Computed values

At the r²SCAN level, Nb3As2P (Imm2) shows a formation enthalpy of -0.9 eV atom⁻¹.
According to WC, tetragonal Sn$_{2}$BaGe (I$\bar{4}$2m) (remark: doubtful: it includes the strain energy of another functional's geometry) has a formation enthalpy of -0.5 eV atom⁻¹.
According to LDA, monoclinic Si$_{5}$CGe$_{4}$ (Cm) (remark: doubtful: it includes the strain energy of another functional's geometry) has a formation enthalpy of 0.2 eV atom⁻¹.
According to PET-OMat-S (machine-learned potential), orthorhombic Co$_{6}$Fe$_{5}$Si (Immm) has a formation enthalpy of -0.2 eV atom⁻¹.